LaB6 in Pm-3m, no. 221, (100) face, terminated by half a plane of La over B by r2SCAN => specific surface energy 2.47 J/m2
V2O5 in Cc, F on O's site, site 4a at 0.39 0.24 0.61 by r²SCAN with HSE06 band edges (remark: further charges may be stable) => unpaired-spin count for q = +1 0.00, unpaired-spin count for q = 0 1